formula & space group & case & functional & high-frequency dielectric constant ε$_∞$ used in the AMSET calculation \\
\hline
In4Ga4GeSiTe8 & P-4 & temperature: 600, bands: hse06, carriers: electrons, doping: 19 & perturbation theory (r2SCAN) & 10.2 \\